Calculated properties

compound & space group & case & theory & remark & classical hole capture barrier at charge +2 from the configuration coordinate diagram [eV] & E_b (Marcus), hole capture, q = +2 [eV] \\
\hline
monoclinic HfO2 & P2_1/c, monoclinic & niobium-for-hafnium substitution adjacent to a vacant oxygen site, at the O site with 3 Hf neighbors (average distance 2.08 Å), spin moment 0 μB in the +3 charge state and 1 μB in the +2 charge state & DFT (r2SCAN) & the pair isn't bound at some charges; the host also self-traps holes; such barriers missed their lab check, and real ones can be far lower & 0.43 & 0.36 \\